ordered Cd0.5Hg0.5S0.75Se0.25 [Amm2, No. 38]; r2SCAN; mass per unit volume: 6.265 g/cm3; avg. NN distance rNN: 2.564 Å; a-axis lattice constant: 4.224 Å; length of lattice vector b: 8.450 Å; lattice parameter c: 11.90 Å; mean bond length between the Hg site and its 4 nearest neighbours: 2.595 Å
C2 N2 Ta1 Ti3 [P-6m2, No. 187]; SCAN (remark: doubtful: it includes the strain energy of another functional's geometry); E_form: -1.23 eV per atom
Ag1 Ca1 Sn1 [C2, No. 5]; MACE-MPA-0 (machine-learned potential); ω_max(Γ) of the simulation cell: 164.2 cm⁻¹
Br1 Cl3 K1 Na2 Tl1 [Pm, No. 6]; PET-OMat-S+D3(BJ) (machine-learned potential); GH: 11.00 GPa; Young's modulus (Voigt–Reuss–Hill average): 28.28 GPa; ω_max(Γ) of the simulation cell: 178.5 cm⁻¹; ΔE_mix vs. P2/m KNa2TlCl4 and P2/m KNa2TlBr4: 3.087 meV/atom; ν (Hill average): 0.286; longitudinal sound speed in the polycrystalline material: 3.198 km s⁻¹
KMg2Cd2Sb3 [R-3m]; PET-OMat-S (machine-learned potential); GH: 13.72 GPa; Young's modulus (Voigt–Reuss–Hill average): 34.98 GPa; C11: 55.95 GPa; C12: 22.97 GPa; C13: 12.69 GPa; C33: 34.83 GPa
ordered Sn0.25Si0.75 [Imm2, No. 44], +0.8% [001] uniaxial strain; r²SCAN+rVV10; strain energy Es: 0.637 meV/atom; tension-positive uniaxial stress: 1.099 GPa
SiGe [Pmma], at 1 GPa; SevenNet-l3i5 (machine-learned potential); volume per atom: 21.6 A^3/atom
trititanium aluminide [Fmmm, No. 69]; PBEsol+SOC; density of states within about 0.4 eV of the Fermi energy: 1.117 states/eV per atom
Rh2CdMg3 [Cmmm]; r²SCAN+D3(BJ); E_form: -0.40 eV per atom
Hg3 Se7 Zn4 [R3, No. 146], at the lattice parameters of Cd3Zn4Se7; r2SCAN (remark: without LO-TO splitting); highest phonon wavenumber at q = 0 (without LO–TO splitting): 215 cm⁻¹
ordered Sn0.4Ge0.2Si0.4 [R-3m, No. 166]; r²SCAN+SOC; calculated energy band gap: 0.00 eV
ordered In0.375Al0.625P0.75As0.25 [R3m, No. 160]; PET-MAD-S 1.6 (machine-learned potential); GH: 37.91 GPa; Young's modulus (Voigt–Reuss–Hill average): 96.55 GPa; C11: 127.6 GPa; C12: 46.04 GPa; C13: 36.84 GPa; C33: 144.6 GPa